gas-phase ion-pair formation e⁻ + Re(O)Me → ReO⁻ + CH3⁺ + e⁻ by CCSD(T)//ωB97X-D3(BJ) (remark: not checked against measurements; some of this molecule's thresholds have a large triples correction) => 0 K thermochemical limit for the reaction 11.47 eV
gas-phase dissociative electron attachment e⁻ + HfCp2F → HfCp2 + F⁻ by PBE0-D3(BJ)//ωB97X-D3(BJ) (remark: not checked against measurements; a ground state's spin is unsure) => 0 K thermochemical limit for the reaction 3.43 eV
gas-phase dissociative ionization e⁻ + SiMe(CF3) → SiMe + CF3⁺ + 2 e⁻ by CCSD(T)//ωB97X-D3(BJ) (remark: not checked against measurements) => 0 K thermochemical limit for the reaction 12.19 eV
gas-phase negative ion formation via e⁻ + CFClI₂ → CFI₂ + Cl⁻ by B2GP-PLYP-D3(BJ)//ωB97X-D3(BJ) (remark: not checked against measurements) => 0 K thermochemical limit for the reaction -0.46 eV
TeO₂F⁻ formation by electron attachment to gas-phase TeO₂F₂ with loss of a neutral fluorine atom by B2GP-PLYP-D3(BJ)//ωB97X-D3(BJ) (remark: not checked against measurements) => 0 K thermochemical limit for the reaction -1.00 eV
gas-phase dissociative electron attachment e⁻ + ZrCpMe → ZrCp + CH3⁻ by PBE0-D3(BJ)//ωB97X-D3(BJ) (remark: not checked against measurements; a ground state's spin is unsure) => 0 K thermochemical limit for the reaction 2.99 eV
reaction InO(OH)(g) + e⁻ → InO(g) + OH⁻(g) by ωB97M-V//ωB97X-D3(BJ) (remark: not checked against measurements) => 0 K thermochemical limit for the reaction 1.16 eV
reaction TiCl₃(NC₄H₈)(g) + e⁻ → TiCl₃(g) + NC₄H₈⁻(g), ligand: pyrrolidino by PBE0-D3(BJ)//ωB97X-D3(BJ) (remark: not checked against measurements) => 0 K thermochemical limit for the reaction 2.57 eV
the gas-phase dissociative electron attachment e⁻ + RuOCl2 → RuCl2 + O⁻ by CCSD(T)//ωB97X-D3(BJ) (remark: not checked against measurements; some of this molecule's thresholds have a large triples correction; a ground state's spin is unsure; spin-contaminated) => 0 K thermochemical limit for the reaction 2.98 eV
gas-phase negative-ion formation process SrI + e⁻ → I⁻ + Sr by r2SCAN-D4//ωB97X-D3(BJ) (remark: not checked against measurements; the neutral has a lower form) => 0 K thermochemical limit for the reaction 0.23 eV
the gas-phase dissociative ionization e⁻ + SnF4(NH3) → SnF4 + NH3⁺ + 2 e⁻ by PBE0-D3(BJ)//ωB97X-D3(BJ) (remark: not checked against measurements) => 0 K thermochemical limit for the reaction 11.20 eV
the gas-phase dissociative ionization e⁻ + SiHCl2I → SiHClI⁺ + Cl + 2 e⁻ by r2SCAN-D4//ωB97X-D3(BJ) (remark: not checked against measurements) => 0 K thermochemical limit for the reaction 12.15 eV